Calculated properties

According to HSE06 at r²SCAN's lattice, interstitial C in zinc-blende GaAs in F-43m (charge 0, Cs but nearly C2v symmetry, local vibrational mode: the 2nd highest of 2) (remark: the ground state's spin is unsure) has a harmonic wavenumber for a supercell of 64 lattice sites with single-k-point sampling of 710 cm^-1. According to HSE06 at r²SCAN's lattice, B on C's site next to O on C's site in 3C-SiC in F-43m (3C polytype, charge +1, Cs symmetry, local vibrational mode: the only one, mainly a stretch of Si-B) (remark: may lie within the host's longitudinal optical band) has a harmonic frequency ω of 979 cm^-1. At the HSE06 at r²SCAN's lattice level, a N_O-Si_Hf pair in ordered Hf0.5Zr0.5O2 in Pc (polar orthorhombic phase, Hf and Zr in alternate (001) planes, charge +2, at a 4-fold site of O, C1 symmetry, local vibrational mode: the highest of 4, mainly a stretch of O-N) (remark: its lab check passed, but had no case like this) shows a harmonic frequency ω of 1155 cm^-1. At the HSE06 level, a B_Ge-O_i pair in diamond-cubic germanium (at the measured lattice, charge -1, C1 but nearly Cs symmetry, local vibrational mode: the highest of 5, shared by the defect's O and B) shows a harmonic wavenumber for a supercell of 64 lattice sites with single-k-point sampling of 1171 cm^-1. At the r²SCAN+rVV10 level, the band of the twist of SiH2 bonded to N and O (one mode per cell) at the reacting site before the step O-SiH2(NEt2)* + H2O → O-SiH2(OH)* + HNEt2 (earlier: SiH2(NEt2)2 binds at O-H and loses NEt2 as HNEt2) on amorphous InGaZnO4 surface with 6.9 OH groups per nm² (1.2 nm² supercell) (remark: such values missed their lab check in r2SCAN+rVV10; one small patch, and a learned potential made the glass) shows a harmonic frequency ω of 840 cm^-1. At the PBEsol at r²SCAN's lattice level, a Fe_Ga-Be_i pair in hexagonal gallium mononitride (charge +1, Cs symmetry, local vibrational mode: the 2nd highest of 7) (remark: may lie within the host's longitudinal optical band) shows a harmonic frequency ω of 766 cm^-1. According to r²SCAN, a P_In-P_In pair in zinc-blende indium monophosphide (charge +2, Cs symmetry, local vibrational mode: the 5th highest of 12 found about its light atoms) (remark: the defect has a further local mode, which wasn't calculated; further local modes may be missing; may depend on the cell's size and k-points) has a harmonic frequency ω of 371 cm^-1. At the r²SCAN+rVV10 level, the band of the antisymmetric Si-C stretch of CH3 bonded to Si (mixed with the rock of CH3 bonded to Si; skeletal bend at Si bonded to two C, N and O; the higher in wavenumber of 2 such; one mode per cell) at the reacting site after the step SiMe2(NMe2)2 → SiMe2(NMe2)* + NMe2* on bare α-Al2O3(0001) (1.4 nm² cell) (remark: such values missed their lab check in r2SCAN+rVV10; other bonds also changed, which the equation doesn't show; the product may have lower forms) shows a harmonic frequency ω of 829 cm^-1 and an ω_harm (D in place of H) of 744 cm^-1. At the r²SCAN+rVV10 level, the band of the antisymmetric deformation of CH3 bonded to Al and Rh (the lower in wavenumber of 2 such; one mode per cell) at the reacting site before the step Cl* + AlMe2* → AlMe2Cl (earlier: AlMe2Cl monomer dissociates at its bond to Cl) on bare rhodium (111) substrate (1.0 nm² supercell) (remark: such values missed their lab check in r2SCAN+rVV10) shows a harmonic frequency ω of 1402 cm^-1 and an ω_harm (D in place of H) of 1022 cm^-1. According to PBEsol, the band of the O-H stretch of OH bonded to Si (one mode per cell) at the reacting site after the step O-H* + O-Ru(EtCp)* → (O)2Ru* + EtCpH (earlier: Ru(EtCp)(dmpd) binds at O-H and loses dmpd as Hdmpd; dmpd = 2,4-dimethylpentadienyl) on amorphous SiO2 surface with 4.1 OH groups per nm² (1.5 nm² supercell) (remark: such values missed their lab check in r2SCAN+rVV10; one small patch, and a learned potential made the glass; the product may have lower forms) has a harmonic frequency ω of 3714 cm^-1. According to r²SCAN+rVV10, the band of the wag of NH2 bonded to Hf and Si (mixed with the rock of NH2 bonded to Si; the 3rd highest in wavenumber of 4 such; one mode per cell) at the reacting site after the step N-H* + HfBr4 → N-HfBr3* + HBr on β-Si3N4(0001) with 6.0 NH2/nm² and 6.0 NH/nm² (1.5 nm² supercell) (remark: such values missed their lab check in r2SCAN+rVV10; the product may have lower forms) has a harmonic frequency ω of 898 cm^-1. At the r²SCAN+rVV10 level, the band of the C-H stretch of CH3 bonded to N (the lower in wavenumber of 2 such; one mode per cell) at the reacting site after the step HfCp(NMe2)3 → Hf(C5H5)(NMe2)2* + NMe2* on adsorbate-free Si(100) with tilted dimers in a p(2×2) arrangement (1.2 nm² supercell) (remark: the product may have lower forms) shows a harmonic frequency ω of 2910 cm^-1, a Morse estimate of the anharmonic vibrational wave number of 2770 cm^-1 and an ω_harm (D in place of H) of 2096 cm^-1.